According to mBEEF, V12AsP3 (space group Fm-3) (remark: doubtful: it includes the strain energy of another functional's geometry) has an excess enthalpy over a mechanical mixture of Pm-3n V3P and Pm-3n V3As of 3.391 meV per atom.